First-principles data

With r2SCAN, we obtain for interstitial He at the perfect 60° dislocation in Si [Fd$\bar{3}$m] (Burgers vector 1/2⟨110⟩, line along ⟨110⟩, glide plane (111), core structure: glide set, with a 5/7 ring and its core atoms paired along the line, one defect per 15.4 Å of line) a d$_{NN}$(He) at the dislocation core, q = 0 of 2.73 Å, a Löwdin charge on He at the dislocation core in charge state 0 of 0.03 e, a distance r from the core center, most stable site, charge state 0 of 1.0 Å and an excess Voronoi volume of its most stable site in the clean dislocation core, for charge state 0 of 6.6 %.
Calculations on ScBr$_{3}$ + HN(CH$_{3}$)$_{2}$ → Sc(N(CH$_{3}$)$_{2}$)Br$_{2}$ + HBr (protonolysis, gas phase) with r2SCAN-D4//ωB97X-D3(BJ) (remark: the same calculation in ωB97M-V missed its lab check on transition metals' reaction enthalpies) yield an enthalpy change of the reaction at 298 K of 76.6 kJ/mol.
Calculations on an In atom (bonded to 6 O; 3.90 Å from the defect) at an O vacancy holding one H (charge -1; as H on metal; the missing O was bonded to 2 In, 1 Ga and 1 Zn; nearest metals In at 1.7 Å, Zn at 2.2 Å, Ga at 2.3 Å, In at 3.1 Å and Ga at 3.4 Å) in amorphous In-Ga-Zn-O (In:Ga:Zn = 2:3:1) with r2SCAN (remark: such values missed their lab check, which had only other elements; a learned potential made the glass; it may ionize in a larger cell; metals trap two of the electrons, and in HSE06 such forms are almost never as stable as charge +1; the sign means little, as η is near 1) yield a ¹¹⁵In NQCC (C_Q) of 95 MHz and an asymmetry parameter of the nuclear quadrupole interaction of 0.93.
Calculations on a Zn atom (bonded to 3 O; to 4 O without the defect; 1.45 Å from the defect) at an O vacancy (charge 0; the missing O was bonded to 4 Zn; nearest metals Zn at 1.4 Å, Zn at 1.4 Å, Zn at 1.7 Å, Zn at 3.1 Å and Zn at 3.4 Å) in gallium zinc oxide (amorphous, 1 Ga per 2 Zn) with LAK on r2SCAN geometries (remark: such values missed their lab check; a learned potential made the glass) yield a ⁶⁷Zn NQCC (C_Q) of 15.3 MHz.
Calculations on substitutional aluminum on the scandium site (AlSc) in cubic Sc$_{2}$O$_{3}$ [Ia$\bar{3}$] (Sc site with O coordination number 6 and average bond distance 2.12 Å, supercell moment 1 μB for charge +1, 0 μB for charge 0, metastable atomic arrangement for charge 0) with HISS yield a configuration coordinate displacement ΔQ for the +1/0 transition of 2.84 amu^½ Å and a largest single-atom relaxation between charge states +1 and 0 of 0.41 Å.
Calculations on the perovskite phase of PbTiO$_{3}$ ((110) epilayer with 0% strain along both in-plane directions, space group P1, referred to pseudocubic axes a ≤ b, monodomain, constant strain, 0 K) with PBEsol (remark: the same calculation in r2SCAN+rVV10 missed its lab check; the cell is polar, so this may be a frozen ferroelectric's response) yield an avg. static dielectric constant κ of 141, a static dielectric constant perpendicular to the film of 90.6, a static dielectric constant along a of 123, a static permittivity in the b direction of 51.2 and a static permittivity parallel to the c axis of 247.
With r2SCAN+rVV10, we obtain for a top Zr atom (originally bonded to 6 F) carrying 3 NMe2 (the surface has 3 F fewer) on β-ZrF$_{4}$ ($\bar{1}$11) surface (1.80 nm² supercell) (remark: a state may be metastable) a q$_{Bader}$(Zr) of 2.51 e, an overall QTAIM (Bader) charge of the ligands of -1.45 e, a displacement of the Zr atom away from the surface of 1.10 Å, a shortest Zr–surface bond length of 2.14 Å and a CN of Zr to the surface (remaining bonds, excluding ligands) of 3.
Calculations on H interstitial in an amorphous In-Mg mixed oxide (In:Mg = 5:1 by moles of metal) (total charge -1, r(H–In) = 1.77 Å, r(H–Mg) = 2.36 Å, r(H···O) = 2.40 Å to the nearest O) with r2SCAN (remark: a learned potential made the glass; this method's wavenumbers just missed their lab check) yield a highest harmonic vibrational frequency of H of 1672 cm⁻¹ and a net Bader charge of H of -0.45 e.
With r2SCAN+rVV10, we obtain for the band of the skeletal bend at CH bonded to two C and N (mixed with the rock of CH3 bonded to C; Ru-N stretch of N bonded to two C and Ru; the highest in wavenumber of 3 such; one mode per cell) at the reacting site after the step SiH3(NiPr2) → SiH3* + NiPr2* on clean (0001) surface of ruthenium (1.0 nm² surface cell) (remark: such values missed their lab check in r2SCAN+rVV10; the product may have lower forms) a harm. freq. of 429 cm⁻¹ and a harmonic wavenumber with deuterium substituted for hydrogen of 366 cm⁻¹.
With RPBE, we obtain for WC [P$\bar{6}$m2] (WC prototype, fully relaxed shear in the (11$\bar{2}$2)[$\bar{1}$$\bar{1}$23] slip system) (remark: not checked against measurements) an engineering shear strain γ at the ideal shear strength of 28 %.
Calculations on Y-substituted m-phase HfO$_{2}$ (P21/c), cation-site fraction 12.5%, compensating vacancies on 3.12% of the O sites, dopants clustered on neighbouring sites (fully relaxed Hf$_{28}$Y$_{4}$O$_{62}$ supercell) with HSE06 on r2SCAN+rVV10 geometries (remark: not checked against measurements) yield a ΔE vs. Pca2_1 of -52.8 meV per formula unit.
With rev-vdW-DF2//r2SCAN+rVV10, we obtain for SiH2(NHtBu)2 adsorbed on a free monolayer of WSe2 (coverage 0.66 per nm², intact) (remark: not checked against measurements) an adsorbate binding energy E$_{b}$ (more negative = stronger binding) of -0.60 eV.
With rev-vdW-DF2, we obtain for the band of the Si-O stretch of OH bonded to Hf and Si (one mode per cell) at the reacting site after the step O-HfCl3* + H2O2 → O-HfCl2(OOH)* + HCl (earlier: HfCl4 binds at O-H and loses Cl as HCl) on (101) surface of α-cristobalite SiO$_{2}$ with 4.9 Q³ silanols/nm² (1.6 nm² surface cell) (remark: not checked against measurements; the product may have lower forms; less sure, as it couples to atoms that were held) an IR band intensity per simulation cell (electric field along the surface normal) of 32 km/mol.
With r2SCAN, we obtain for an O atom (bonded to 4 Zn; 3.55 Å from the defect) at an O vacancy (charge +2; the missing O was bonded to 1 Ga and 2 Zn; nearest metals Zn at 2.1 Å, Zn at 2.3 Å, Ga at 2.9 Å, Zn at 3.1 Å and Zn at 3.2 Å) in amorphous In-Ga-Zn-O (In:Ga:Zn = 1:1:4) (remark: such values missed their lab check; a learned potential made the glass) a ¹⁷O quadrupolar coupling constant C_Q of 1.18 MHz and an asymmetry parameter of the nuclear quadrupole interaction of 0.70.
Calculations on the decomposition of surface-bound CH$_{3}$CHCH$_{2}$ to surface-bound CH$_{2}$CHCH$_{2}$ and H on Si-terminated PtSi(011) (b < a < c) bearing an Pt precoverage of 12.7 per nm² (supercell area of 1.58 nm²) with RPBE//rev-vdW-DF2 (remark: the layer has a lower arrangement that the search missed; the surface itself rearranges; counts from the reactant's rearranged layer; the layer is metastable) yield a transition-state energy relative to the gas-phase reactant of 0.38 eV.
Calculations on a Si dangling bond (backed by two Si and one O) near the interface of SiO2 on Si(001) under 1.5% biaxial tension (0.7 Å into the Si from interface 2, total charge 0, reaction: Si• + H2 → Si-H + H) with HSE06 (remark: one path at one site in one model; this method missed its lab check) yield a reaction energy referenced to isolated reactants, with the products fully separated of 1.17 eV.